LiMg6ScGa8Al8O32 (P1)
functional: r2SCAN
net magnetic moment μ: 0.00 Bohr magnetons per atom

Tb2SiO5 (P21/c)
functional: HSE06
remark: 4f moments left out
net magnetic moment μ: 0.00 Bohr magnetons per atom

Mn9Ag2Al5 (P4/mmm)
functional: r2SCAN
remark: the magnetic order is undecided
net magnetic moment μ: 0.00 Bohr magnetons per atom

Na2LiTi3C3 (Cmcm)
functional: r2SCAN
net magnetic moment μ: 0.00 Bohr magnetons per atom

Cu11Cd6Sn5RuSiTe18Se6 (P1)
functional: r²SCAN+rVV10
net magnetic moment μ: 0.00 Bohr magnetons per atom

calcium orthostannate (Pbam)
functional: r²SCAN+rVV10
net magnetic moment μ: 0.00 Bohr magnetons per atom

Fr2Sc4O7 (P21/c)
functional: r²SCAN+rVV10
net magnetic moment μ: 0.00 Bohr magnetons per atom

PbCd3Ti4O12 (R-3)
functional: r2SCAN
net magnetic moment μ: 0.00 Bohr magnetons per atom

Na4AgCl6 (Cc)
functional: r²SCAN+rVV10
net magnetic moment μ: 0.00 Bohr magnetons per atom

Zn8Ge6IrTaO24 (P-1)
functional: r²SCANh
net magnetic moment μ: 0.00 Bohr magnetons per atom

Na2Y4SnSe2S6 (C2/m)
functional: r2SCAN
net magnetic moment μ: 0.00 Bohr magnetons per atom

MnFe3As8 (P2/m)
functional: r2SCAN
net magnetic moment μ: 0.00 Bohr magnetons per atom